Calculated properties

Task: estimate the r2SCAN result for B6FeReW (Pnma, No. 62).
Answer: cell volume per atom 9 A^3/atom

Task: estimate the r²SCAN+rVV10 result for BBiNi (C2/m, No. 12).
Answer: density 9.19 g/cm^3, formation energy ΔE_cp relative to the most competing phases 208 meV/atom, cohesive energy per atom 4.55 eV/atom and electronic DOS g(E_F) 0.37 per eV per atom

Task: estimate the PBEsol result for Ti3Mo (Immm).
Answer: total magnetic moment per atom 0.0 μB/atom

Q: What does r²SCAN+rVV10 give for NbVSe2 (P63/mmc)?
A: The E_form is -0.8 eV/atom.

Task: estimate the PBEsol result for CoPdSe2 (P42/mmc).
Answer: compression modulus 79 GPa

Q: What does r²SCAN+rVV10 give for Ti3Cu3Sb4 (Fdd2)?
A: The total magnetic moment per atom is 0.3 μB/atom.

Task: estimate the r²SCAN+rVV10 result for O6SiSnZr (Imma, No. 74).
Answer: total magnetic moment per atom 0.0 μB/atom

Task: estimate the r2SCAN result for B17Ir5Os12 (P-6m2, No. 187).
Answer: E_form -0.2 eV/atom